{"compound": "A-lanthanum sesquioxide", "system": "[11-20] axis strained uniaxially by +1%", "method": "PBEsol", "remark": "doubtful", "harmonic mean of the directional hole effective masses [m_0]": 1.519}
{"compound": "RbAg3I6", "space_group": "Cmmm", "system": "at 6 GPa", "method": "PBEsol", "theoretical electronic band gap [eV]": 0.0}
{"compound": "Cu2HgAl2S5", "space_group": "Cm", "system": "ordered Cm structure with 53% unlike-atom pairs", "method": "MACE-MPA-0 (machine-learned potential)", "atomic volume [Å^3/atom]": 21}
{"compound": "BaSr3Sc2O6", "space_group": "C2", "method": "PBEsol", "mass per unit volume [g/cm^3]": 5.016, "average nearest-neighbour interatomic distance [Å]": 2.233, "lattice parameter a [Å]": 6.683, "unit cell dimension b [Å]": 10.18, "lattice constant c [Å]": 6.584, "lattice parameter β (conventional cell) [degrees]": 119.9}
{"compound": "WZn6", "space_group": "Fm-3m", "method": "PET-OMAD-S (machine-learned potential)", "E_f [eV/atom]": 0.0}
{"compound": "Fe3CoMn2", "space_group": "C2/m", "system": "-0.8% biaxial strain in the (001) plane", "method": "PBEsol", "remark": "doubtful", "atomic volume [Å^3/atom]": 10}
{"compound": "CdRh2Se4", "space_group": "C2/m", "method": "SevenNet-l3i5 (machine-learned potential)", "atomic volume [Å^3/atom]": 22}
{"compound": "CaMgNiGa2", "space_group": "P4/mmm", "method": "PET-OMat-S (machine-learned potential)", "E_f [eV/atom]": -0.3}
{"compound": "K2InBiCl6", "space_group": "R3", "method": "LDA", "theoretical electronic band gap [eV]": 2.4}
{"compound": "Gd2Mn2O7", "space_group": "C2/m", "system": "-2.4% uniaxial strain along [100]", "method": "HSE06", "largest atomic spin magnetic moment [Bohr magnetons]": 6.864}
{"compound": "MnRuZn4", "space_group": "Immm", "method": "MACE-MPA-0 (machine-learned potential)", "remark": "not the ground state", "lowest optical phonon frequency at Γ (imaginary shown as negative) [1/cm]": 65.46}
{"compound": "Nb2MoAl12", "space_group": "Cm", "system": "+1% uniaxial strain along [010]", "method": "LDA", "density of states within about 0.4 eV of the Fermi energy [states/eV per atom]": 0.458}
{"compound": "Mo7Pt", "space_group": "P4/mmm", "method": "PBEsol+DMFT", "largest lasting magnetic moment of any d shell in the paramagnetic regime [Bohr magnetons]": 0.129, "max. d-shell μ_inst [Bohr magnetons]": 1.768, "quasiparticle mass enhancement": 1.107}
{"compound": "TlLi2BiCl6", "space_group": "R-3", "system": "under 1 GPa pressure", "method": "HSE06", "lattice parameter a [Å]": 6.561, "lattice constant c [Å]": 22.61, "mass per unit volume [g/cm^3]": 3.783, "average nearest-neighbour interatomic distance [Å]": 2.596, "minimum first-shell distance around Tl [Å]": 3.171, "d_max from Tl to its first coordination shell [Å]": 3.171}
{"compound": "CaLaAu2Pb2", "space_group": "P-3m1", "method": "PBEsol", "atomic volume [Å^3/atom]": 25}
{"compound": "Zn7HgSe7Te", "space_group": "P3m1", "method": "HSE06", "lattice parameter a [Å]": 4.102, "lattice constant c [Å]": 27.02, "mass per unit volume [g/cm^3]": 5.646, "average nearest-neighbour interatomic distance [Å]": 2.490}
{"compound": "GaVS4", "space_group": "Pnc2", "method": "HSE06", "remark": "doubtful: this method may have relaxed the cell to another structure than the given one", "theoretical minimum direct energy gap [eV]": 0.744}
{"compound": "Mn4S3Se", "space_group": "P3m1", "system": "keeping the Cd4S3Se lattice", "method": "PBEsol", "theoretical electronic band gap [eV]": 0.3}
{"compound": "CuSn2", "space_group": "Fm-3m", "method": "HSE06", "theoretical electronic band gap [eV]": 0.0}
{"compound": "Hf3Zr3PtSb2", "space_group": "P-62m", "method": "HSE06", "atomic volume [Å^3/atom]": 21}
{"compound": "Pt7Ni", "space_group": "Fm-3m", "system": "[111] axis strained uniaxially by -3%", "method": "r2SCAN", "remark": "doubtful", "strain energy per atom [meV atom⁻¹]": 11.47, "uniaxial stress (tension positive) [GPa]": -7.349}
{"compound": "BaCaRuGaO6", "space_group": "F-43m", "method": "r2SCAN", "remark": "not the ground state; doubtful", "harmonic mean of the directional hole effective masses [m_0]": 1.920}
{"compound": "BeZnHg3Te5", "space_group": "Pm", "method": "r2SCAN", "atomic volume [Å^3/atom]": 31}
{"compound": "perfluoromethane phase II", "system": "under 4 GPa pressure", "method": "GLLB-SC", "electron band mass [m_0]": 0.74}
{"compound": "Mo3Pt2NiSi3", "space_group": "P3m1", "method": "PBEsol", "theoretical electronic band gap [eV]": 0.0}
{"compound": "Li6UO6 (hexalithium uranate)", "space_group": "R-3m", "system": "+3% biaxial strain in (0001), no Poisson relaxation", "method": "DSH", "theoretical electronic band gap [eV]": 6.5}
{"compound": "Cr3W6Re2", "space_group": "C2/m", "method": "PBEsol", "lowest optical phonon frequency at Γ (imaginary shown as negative) [1/cm]": 56.38}
{"compound": "LiYNiSn", "space_group": "F-43m", "method": "PBEsol", "E_f [eV/atom]": -0.6}
{"compound": "Cu2Mo2O7", "space_group": "P-1", "method": "r2SCAN", "harmonic mean of the directional hole effective masses [m_0]": 1.894, "modulus of rigidity (Hill average) [GPa]": 21.98, "VRH-averaged elastic modulus E [GPa]": 60.03, "Poisson's ratio from the Hill-averaged bulk and shear moduli": 0.365, "isotropic aggregate V_P [km s⁻¹]": 4.411}
{"compound": "Ge2Bi2Se5", "system": "two-dimensional (2D) nanosheet, biaxial in-plane strain ε = +1%", "method": "sX-LDA", "ionization potential (IP) [eV]": 6.1}
{"compound": "TiPtAl2", "space_group": "P4/mmm", "method": "PET-OMat-S (machine-learned potential)", "modulus of rigidity (Hill average) [GPa]": 52.12, "VRH-averaged elastic modulus E [GPa]": 138.0, "C11 [GPa]": 178.0, "C12 [GPa]": 98.81, "C13 [GPa]": 117.9, "C33 [GPa]": 153.1}
{"compound": "NbCo2Al6", "space_group": "Fmmm", "system": "keeping the NbRu2Al6 lattice", "method": "PBEsol", "theoretical electronic band gap [eV]": 0.0}